Calculated properties

We ran MACE-MPA-0 (machine-learned potential) on Ba5As3 (space group P63/mcm) (+4.5% biaxial strain in the (0001) plane, other dimensions held) and found that its energy difference ΔE with respect to the unstrained lattice is 34.97 meV/atom and its mean in-plane stress (negative in compression) is 2.927 GPa.
We ran SOGGA11 on Mo2CrMn (space group No. 225) and found that its heat of formation is 0.07 eV per atom.
We ran DD-r²SCANH on BaAl2SnO6 (space group No. 148) (with the lattice vectors of BaAl2PbO6) and found that its calculated VBM–CBM gap is 6.65 eV.
When Mg4TeSeS10 (space group No. 2) (under 1 GPa pressure) is calculated with M11-L, the density of states within about 0.4 eV of the Fermi energy is 0.262 states/eV per atom.